Simulation summary

formula & space group & functional & net magnetization [μB per atom] \\
\hline
Ti2VSb & P42/mmc & r²SCAN & 0.00 \\